We ran r2SCAN on ScAl<sub>2</sub>N<sub>3</sub> in P3m1, No. 156 (at 8 GPa) and found that its volume is 11.3 Å³ per atom.
When β-Ga2O3 in C2/m (-1.5% biaxial strain in the (001) plane) is calculated with PBEsol, the lowest optical phonon at the zone centre (negative if imaginary) is 105.4 cm⁻¹, the mean lattice thermal conductivity at 300 K is 18.35 W/(m K) and the mean lattice thermal conductivity at 300 K with a single isotope of each element is 18.55 W/(m K). In experiments on unstrained Ga2O3 (β, C2/m), the thermal conductivity is 0.2 W/(cm K).
We ran PET-OMAD-S (machine-learned potential) on RbMgH<sub>2</sub>F in P4/mmm, No. 123 (+2.25% uniaxial strain along [110]) and found that its energy relative to the unstrained cell is 1.650 meV/atom and its uniaxial stress, positive in tension is 1.690 GPa.
We ran LDA on Mg<sub>2</sub>V<sub>2</sub>O<sub>7</sub> in C2/m, No. 12 and found that its energy of formation is -2.74 eV per atom. Experiment gives Mg2V2O7 (phase not stated) a formation enthalpy of -2834.5 kJ/mol (298 K).
When Al<sub>3</sub>BN<sub>3</sub>Sb in P3m1, No. 156 is calculated with r2SCAN, the lowest optical phonon at the zone centre (negative if imaginary) is 54.79 cm⁻¹.
We ran PBEsol on Ga<sub>2</sub>AlPAs<sub>2</sub> in P3m1, No. 156 (at 4 GPa) and found that its change in volume is -4.633 %.
We ran r2SCAN on FeNi<sub>7</sub> in Fm-3m, No. 225 and found that its energy of formation is -0.05 eV per atom.
When HfS<sub>3</sub> in P2<sub>1</sub>/m, No. 11 is calculated with rVV10, the volume is 21.0 Å³ per atom.
We ran MACE-MPA-0 (machine-learned potential) on CaAu<sub>2</sub>AgZn<sub>2</sub> in P-3m1, No. 164 and found that its elastic constant C44 is 21.74 GPa, its Poisson's ratio (Hill average) is 0.322, its longitudinal speed of sound in a polycrystal is 3.057 km/s, its transverse speed of sound in a polycrystal is 1.568 km/s and its elastic Debye temperature is 193.2 K.
We ran SevenNet-l3i5 (machine-learned potential) on SrCuGa<sub>2</sub>Sn in Imm2, No. 44 and found that its energy of formation is -0.38 eV per atom.
We ran PBEsol on Rh<sub>3</sub>NiAl<sub>4</sub> in P4/mmm, No. 123 and found that its energy of formation is -0.97 eV per atom.
We ran PBEsol on K3LuNb2O8 in P-3m1 (remark: without LO-TO splitting) and found that its top optical phonon is 885 cm⁻¹.
We ran r2SCAN on ZnIn<sub>3</sub>AsTe<sub>4</sub> in P1, No. 1 and found that its lowest optical phonon at the zone centre (negative if imaginary) is 54.75 cm⁻¹.
When Ca2LaTaO6 in R-3 is calculated with HSE06, the mean electron mass is 0.72 electron masses.
When ScAl<sub>2</sub>B<sub>2</sub>N<sub>5</sub> in Imm2, No. 44 is calculated with HSE06, the energy of formation is -1.06 eV per atom.
We ran HISS on Ba<sub>2</sub>Al<sub>3</sub>GaTe<sub>8</sub> in P-42m, No. 111 and found that its volume is 35.4 Å³ per atom.